According to TASK on r²SCAN geometries, the 4H polytype of SiC (P6₃mc) with germanium substituted for 2.08% of its carbon atoms (1.0×10²¹ dopants per cm³) (neutral impurity under periodic boundary conditions, cubic-like (k) site surrounded by 4 Si, site-symmetry group 3m, cell held at the undoped r2SCAN lattice, without spin-orbit coupling) (remark: the same calculation in HSE06 missed its lab check; another form is close in energy, and other methods may prefer it; other states lie between the host-like edges) has a calculated doping-induced band gap change between the host-like band edges of -0.347 eV.

According to r²SCAN+rVV10, a Cl atom (in Cl2In; bonded to In, and to Ir of the surface) of reacted InCl3 (split into Cl2In (on Ir) and Cl (on Ir)) on pristine iridium (111) substrate (at a coverage of 0.98/nm²) (remark: other products may be lower) has a bonded Cl–In distance of 2.65 Å, a distance from adsorbate Cl to the bonded surface Ir atom of 2.42 Å and a vertical offset Δz from the highest non-H atom of the pre-adsorption surface of 2.5 Å.

At the a collision-limit estimate on CCSD(T)//PBE0-D3(BJ) level, the gas-phase reaction NbF4(hmds) → NbF4 + hmds (hmds: bis(trimethylsilyl)amido) (remark: not checked against measurements) shows an upper-bound log10 k(p→∞) at 200 °C, with k in s⁻¹ of -21.7, an upper-bound log10 k(p→∞) at 300 °C, with k in s⁻¹ of -14.2 and an upper-bound log10 k(p→∞) at 400 °C, with k in s⁻¹ of -8.9.

At the r²SCAN level, Mo3Al in Pm-3n shows a formation enthalpy of -0.3 eV/atom.